DFT results

r2SCAN gives Sc2V2AsP3O16 in Cm a largest atomic spin magnetic moment of 1.865 μB and a ΔH_mix relative to ScVP2O8 (C2/m) and ScVAs2O8 (C2/m) of 5.741 meV/atom.